Computed values

## SrCa(SO4)2 [P-1]
HSE06 results
volume: 13.8 Å³/atom

## ZrGeSi [Cmcm]
PBEsol results
volume: 17.1 Å³/atom